Computed values

1. GaP:Be (F-43m, [Be] = 1.5×10²¹ cm⁻³, 6.25% of the Ga sublattice), periodic charge-neutral doping, pristine r2SCAN lattice constants, SOC not included: LAK on r2SCAN geometries (remark: not checked against measurements) number of free holes per dopant atom 1
2. GaSb:Si (F-43m, [Si] = 1.1×10²¹ cm⁻³, 6.25% of the Sb sublattice), periodic dopant array, charge state q = 0, cell fixed to the undoped r2SCAN+rVV10 lattice, no SOC: LAK on r2SCAN geometries (remark: not checked against measurements) number of free holes per dopant atom 1
3. ZnTe:Cu (F-43m, [Cu] = 1.1×10²¹ cm⁻³, 6.25% of the Zn sublattice), periodic dopant array, charge state q = 0, cell fixed to the undoped r2SCAN+rVV10 lattice, no SOC: DFT (r2SCAN) (remark: not checked against measurements) number of free holes per dopant atom 1
4. heavily doped CdTe (F-43m) with 1.56% substitution of Cd by Li ([Li] = 2.3×10²⁰ cm⁻³), periodic dopant array, charge state q = 0, cell fixed to the undoped r2SCAN+rVV10 lattice, no SOC: DFT (r2SCAN) (remark: not checked against measurements) number of free holes per dopant atom 1